First-principles data

With PBEsol, we obtain for CrN2Ta in P-3m1 a DOS within ~0.2 eV of EF of 0.597 states/eV per atom, an average electron speed at the Fermi level of 3.662 10⁵ m/s and a max. atomic spin moment ms of 0.000 Bohr magnetons.
With PBE, we obtain for NbRu2Ti in P4/mmm a DOS within ~0.2 eV of EF of 0.899 states/eV per atom and an average electron speed at the Fermi level of 3.522 10⁵ m/s.
With LDA, we obtain for Ti in Im-3m a DOS within ~0.2 eV of EF of 2.147 states/eV per atom and an average electron speed at the Fermi level of 3.134 10⁵ m/s.
Calculations on CoFePd in P3m1 with PBEsol yield a DOS within ~0.2 eV of EF of 1.194 states/eV per atom, an average electron speed at the Fermi level of 2.408 10⁵ m/s, an electron spin polarization in an energy window around EF of -71.11 % and a max. atomic spin moment ms of 2.690 Bohr magnetons.
With rVV10, we obtain for Pt3Ge in Fm-3m (at 15 GPa) a DOS within ~0.2 eV of EF of 0.587 states/eV per atom and an average electron speed at the Fermi level of 6.336 10⁵ m/s.
Calculations on Co2HfSi2 in I4/mmm (+2.4% uniaxial strain along [001]) with LDA yield a DOS within ~0.2 eV of EF of 0.454 states/eV per atom, an E_strain of 5.890 meV per atom and a uniaxial normal stress (compression negative) of 6.593 GPa.
With r2SCAN, we obtain for BiPRu4 in P4mm a DOS within ~0.2 eV of EF of 0.833 states/eV per atom.
With PBE, we obtain for Pd2CuSn in P21/m a DOS within ~0.2 eV of EF of 0.347 states/eV per atom.